Simulation summary

interstitial oxygen near the SiO$_{2}$-on-Si$_{0.5}$Ge$_{0.5}$(001) interface, Si$_{0.5}$Ge$_{0.5}$ strained to Si, 0.1-Å depth in Si$_{0.5}$Ge$_{0.5}$ relative to interface 1, 2 Si first neighbours at q = 0 versus 2 at q = -2 by HISS (remark: one site in one model; shallow levels aren't counted) => stable charge across the gap of Si0.5Ge0.5 0.00 e